Calculations on trigonal Cd<sub>2</sub>SeSn<sub>2</sub>Te<sub>3</sub> [P3m1, No. 156] with rev-vdW-DF2 yield a volume of 37.5 Å³ per atom.
Calculations on tetragonal CoZnZr<sub>2</sub> [P4/mmm, No. 123] with PBEsol (remark: not the ground state; doubtful) yield a density of states within about 0.2 eV of the Fermi level of 0.788 states/eV per atom and a mean Fermi velocity of 3.119 10⁵ m/s.
With PET-OMat-S (machine-learned potential), we obtain for Pt2Pd3Cu [P4/mmm] a bulk modulus of 189 GPa.
Calculations on HfWSnS6 [R-3] with r2SCAN+rVV10 yield a density of 5.668 g/cm³, a mean distance to the nearest neighbour of 2.497 Å, a lattice constant a of 6.314 Å, a lattice constant c of 34.29 Å and a mean distance from the W site to its 6 nearest neighbours of 2.417 Å.
With MACE-MPA-0 (machine-learned potential), we obtain for tetragonal Ga<sub>2</sub>IrTi<sub>5</sub> [I4/mmm, No. 139] an elastic constant C44 of 56.22 GPa, a Poisson's ratio (Hill average) of 0.352, a longitudinal speed of sound in a polycrystal of 4.997 km/s, a transverse speed of sound in a polycrystal of 2.390 km/s and an elastic Debye temperature of 318.4 K.
Calculations on hexagonal AlTiZn [P6<sub>3</sub>/mmc, No. 194] (-2% axial strain in the [1-100] direction) with HSE06 yield an energy relative to the unstrained cell of 4.354 meV/atom and a uniaxial stress, positive in tension of -4.588 GPa.
With LDA, we obtain for Cd2SnSTeSe [Cmcm] (on the lattice of Pb2SnSTeSe) a density of states within about 0.4 eV of the Fermi level of 0.285 states/eV per atom.
Calculations on tetragonal Ba<sub>4</sub>BiPSe [I4mm, No. 107] with HSE06 yield a volume of 43.9 Å³ per atom.